We ran r²SCAN on W2Al3C5 (space group R-3m) and found that its formation energy from the elements is 0.20 eV per atom.

When GdPd2P2 (space group I4/mmm) is calculated with HSE, the DOS near E<sub>F</sub> (about ±0.2 eV) is 0.189 states/eV per atom, the spin polarization P close to the Fermi level is 0.57 % and the highest spin magnetic moment among all atomic sites is 6.896 μB.

We ran EAM (force field) on Fe<sub>2</sub>Co<sub>3</sub>Cu<sub>3</sub> (space group P-4m2, #115) (+2% uniaxial strain parallel to [110]) and found that its volume per atom is 11.7 Å³ per atom.

We ran HSE on Ta<sub>4</sub>Nb<sub>3</sub>W (space group P4/mmm, #123) and found that its calculated E<sub>gap</sub> is 0.00 eV.

When ordered Cd<sub>0.4</sub>Zn<sub>0.6</sub>Se<sub>0.6</sub>Te<sub>0.4</sub> (space group R3m, #160) (at p = 1.5 GPa) is calculated with HSE, the volume per atom is 27.0 Å³ per atom.

We ran r²SCAN on Nb<sub>2</sub>AlSn<sub>3</sub> (space group Fdd2, #43) and found that its DOS near E<sub>F</sub> (about ±0.4 eV) is 0.465 states/eV per atom.

We ran HSE on Ba2GeS8Sr2Ti (space group Pm) and found that its volume per atom is 27.1 Å³ per atom.

We ran PBEsol+D3 on BiAs<sub>7</sub>O<sub>12</sub> (space group P1, #1) (remark: doubtful: it includes the strain energy of another functional's geometry) and found that its formation energy from the elements is -1.05 eV per atom.

We ran MACE-MPA-0 (machine-learned potential) on Co<sub>4</sub>CuIn (space group F-43m, #216) and found that its polycrystalline longitudinal sound velocity is 4.977 km/s, its v<sub>t</sub> (polycrystal) is 2.371 km/s and its Debye temperature Θ<sub>D</sub> from the average sound velocity is 337.9 K.

When PdPt<sub>2</sub>AgO<sub>6</sub> (space group Cmmm, #65) (biaxially strained by +1.6% in the (001) plane) is calculated with PBEsol+DMFT, the largest local d moment surviving at long times in the paramagnet is 0.000 μB, the highest instantaneous on-site magnetic moment of the d electrons is 0.844 μB and the effective mass enhancement is 1.000.

We ran PET-OMat-S (machine-learned potential) on Mg<sub>3</sub>TeSe<sub>2</sub> (space group Immm, #71) (+2% (010) biaxial strain, out-of-plane dimension fixed) and found that its strain energy is 7.095 meV atom⁻¹ and its average in-plane stress (tensile positive) is 2.341 GPa.

When Co<sub>2</sub>Cu<sub>2</sub>In<sub>2</sub>BiSb (space group P1, #1) (ordered P1 structure with 50% unlike-atom pairs) is calculated with GGA-PBEsol, the DOS near E<sub>F</sub> (about ±0.4 eV) is 0.602 states/eV per atom and the energy relative to the ordered Pm structure is -4.107 meV atom⁻¹.

We ran TASK on YScCu<sub>2</sub>O<sub>4</sub> (space group P-3m1, #164) (-3.6% (0001) biaxial strain, out-of-plane dimension fixed) and found that its calculated E<sub>gap</sub> is 3.23 eV.

When NaLa<sub>2</sub>O<sub>3</sub>H (space group Immm, #71) is calculated with TASK, the electron band mass is 0.92 m₀.

We ran HSE on Ba4SbO6 (space group R-3c) and found that its DOS near E<sub>F</sub> (about ±0.4 eV) is 0.208 states/eV per atom, its Voigt–Reuss–Hill shear modulus is 31.86 GPa, its Young's modulus E in the Hill approximation is 82.67 GPa, its elastic constant C<sub>11</sub> is 116.0 GPa, its elastic constant C<sub>12</sub> is 52.55 GPa and its elastic constant C<sub>13</sub> is 34.32 GPa.

When BaSrAu<sub>2</sub>Sn (space group Cm, #8) is calculated with GGA-PBEsol, the DOS near E<sub>F</sub> (about ±0.4 eV) is 0.403 states/eV per atom and the relative energy vs. the Imm2 ordering with 100% heteroatomic pairs is -2.986 meV atom⁻¹.